Computed values

compound & system & method & remark & mean inverse phonon lifetime at 2 THz from defect-induced force-constant changes alone [ns⁻¹] & mean inverse phonon lifetime at 3 THz from defect-induced force-constant changes alone [ns⁻¹] & mean inverse phonon lifetime at 4 THz from defect-induced force-constant changes alone [ns⁻¹] & mean inverse phonon lifetime at 6 THz from defect-induced force-constant changes alone [ns⁻¹] & mean inverse phonon lifetime at 8 THz from defect-induced force-constant changes alone [ns⁻¹] & mean inverse phonon lifetime at 12 THz from defect-induced force-constant changes alone [ns⁻¹] \\
\hline
4H-SiC & Si-site As (As_Si), 4H, Si(k) site, q = +1, defect concentration 1×10²⁰ cm⁻³, free-carrier scattering neglected & r2SCAN + T-matrix and Boltzmann transport & this method missed its lab check on dopants that give free carriers; the defect's scattering is probably a little low & 0.0028 & 0.017 & 0.061 & 0.34 & 1.8 & 4.4 \\